| crystal | case | method | remark | result |
|---|---|---|---|---|
| an O vacancy near the interface of amorphous Hf0.5Zr0.5O2 on amorphous SiO2 | 1.2 Å into the amorphous Hf0.5Zr0.5O2 from interface 1, total charge +2, reaction: H in the O vacancy + H on a nearby anion → the vacancy + H2 | r2SCAN | one path at one site in one model; may include a change elsewhere in the stack; not checked against measurements | ΔE‡ (forward) 1.14 eV; reverse activation energy 0.99 eV; ΔE_rxn 0.16 eV |
| an O vacancy near the interface of amorphous SiO2 on β-Ga2O3(-201) | 6.1 Å into the β-Ga2O3 from interface 1, total charge 0, reaction: the O vacancy + H2 → 2 H on its cations | HSE06 | one path at one site in one model; the H2 is bound to the site; not checked against measurements | ΔE‡ (forward) 0.06 eV; reverse activation energy 1.69 eV; ΔE_rxn -1.63 eV |
| missing O atom near the interface of amorphous HfO2 with amorphous SiO2 | 5.6 Å into the amorphous HfO2 from interface 2, total charge +1, reaction: H in the O vacancy → the vacancy + H on a nearby anion | HISS | one path at one site in one model; not checked against measurements | ΔE‡ (forward) 3.41 eV |
| N DB with two Al back bonds and one Ga back bond near the SiO2/Al0.25Ga0.75N interfaces on the polar faces | 0.8 Å into the Al0.25Ga0.75N from interface 2, the N face, (000-1), of Al0.25Ga0.75N against SiO2, total charge 0, reaction: N-H → bare N + H on a nearby anion | HSE06 | one path at one site in one model; not checked against measurements | ΔE‡ (forward) 1.12 eV |